Computed values

Calculations on a Zn atom (bonded to 4 O; 2.66 Å from the defect) at an O vacancy (charge +2; the missing O was bonded to 1 In and 3 Zn; nearest metals Zn at 2.1 Å, In at 2.2 Å, Zn at 2.7 Å, Zn at 2.8 Å and Ga at 3.3 Å) in InGaZnO4 in a low-density amorphous state at 5.53 g/cm³ with DFT-r2SCAN (remark: such values missed their lab check; a learned potential made the glass) yield a ⁶⁷Zn quadrupolar coupling constant C_Q of 32.1 MHz and an asymmetry parameter of the nuclear quadrupole interaction of 0.59.

With LAK on r2SCAN geometries, we obtain for a Zn atom (bonded to 4 O; to 5 O without the defect; 2.04 Å from the defect) at an O vacancy holding one H (charge -1; as H on metal; the missing O was bonded to 1 Ga and 3 Zn; nearest metals Zn at 1.5 Å, Zn at 1.6 Å, Zn at 1.8 Å, Zn at 2.0 Å and Zn at 3.3 Å) in amorphous oxide of Ga and Zn in the atomic ratio 1:2 (remark: such values missed their lab check; a learned potential made the glass; metals trap two of the electrons, and in HSE06 such forms are almost never as stable as charge +1) a ⁶⁷Zn quadrupolar coupling constant C_Q of 16.3 MHz.

With DFT-r2SCAN, we obtain for a Zn atom (bonded to 4 O; 3.72 Å from the defect) at an O vacancy (charge 0; the missing O was bonded to 1 In, 1 Ga and 2 Zn; nearest metals In at 1.5 Å, Ga at 1.8 Å, Zn at 1.8 Å, Zn at 2.8 Å and Ga at 3.7 Å) in amorphous In-Ga-Zn oxide (In:Ga:Zn = 2:1:1) (remark: such values missed their lab check; a learned potential made the glass) a ⁶⁷Zn quadrupolar coupling constant C_Q of 30.5 MHz and an asymmetry parameter of the nuclear quadrupole interaction of 0.05.

With DFT-r2SCAN, we obtain for a Zn atom (bonded to 4 O; 2.52 Å from the defect) at interstitial H (charge -1; as H on metal; nearest metals Ga at 1.6 Å, Ga at 2.4 Å, In at 2.4 Å, Zn at 2.5 Å and Zn at 3.2 Å) in In-Ga-Zn oxide (amorphous, 1:1:2 metal atomic ratio) (remark: such values missed their lab check; a learned potential made the glass; usually not the lowest form at this charge) a ⁶⁷Zn quadrupolar coupling constant C_Q of -17.6 MHz and an asymmetry parameter of the nuclear quadrupole interaction of 0.73.

With DFT-r2SCAN, we obtain for a Zn atom (bonded to 4 O at 1.94 to 2.07 Å) in amorphous In-Zn oxide (In:Zn = 1:3) (defect-free, quenched sample 4) (remark: such values missed their lab check; a learned potential made the glass; the sign means little, as η is near 1) a ⁶⁷Zn quadrupolar coupling constant C_Q of -12.5 MHz and an asymmetry parameter of the nuclear quadrupole interaction of 0.90.

Calculations on a Zn atom (bonded to 4 O; 3.53 Å from the defect) at an O vacancy holding two H (charge +2; as one H on metal and a hydroxyl; the missing O was bonded to 1 In and 2 Zn; nearest metals Zn at 1.9 Å, In at 2.2 Å, Zn at 2.4 Å, In at 3.1 Å and Zn at 3.6 Å) in amorphous In-Ga-Zn oxide (In:Ga:Zn = 2:1:3) with HSE06 on r2SCAN geometries (remark: such values missed their lab check; a learned potential made the glass) yield a ⁶⁷Zn quadrupolar coupling constant C_Q of 22.0 MHz.

Calculations on a Zn atom (bonded to 3 O and 1 H; to 4 O without the defect; 1.69 Å from the defect) at interstitial H (charge -1; as H on metal; nearest metals Zn at 1.6 Å, Zn at 1.7 Å, Zn at 2.7 Å, Zn at 3.0 Å and Zn at 3.0 Å) in amorphous In-Ga-Zn oxide (In:Ga:Zn = 1:3:6) with HSE06 on r2SCAN geometries (remark: such values missed their lab check; a learned potential made the glass; usually not the lowest form at this charge; the sign means little, as η is near 1) yield a ⁶⁷Zn quadrupolar coupling constant C_Q of 23.1 MHz.

Calculations on a Zn atom (bonded to 4 O at 1.91 to 2.16 Å) in amorphous oxide of In and Zn in the atomic ratio 1:2 (pristine, quenched model 1) with DFT-r2SCAN (remark: such values missed their lab check; a learned potential made the glass) yield a ⁶⁷Zn quadrupolar coupling constant C_Q of -17.1 MHz and an asymmetry parameter of the nuclear quadrupole interaction of 0.74.